Computed values

With r²SCAN+rVV10, we obtain for chalcopyrite As2CdSi a bulk modulus of 71 GPa.

With r²SCAN+U, we obtain for CdMo2O6Sn [No. 146] a bulk modulus of 180 GPa.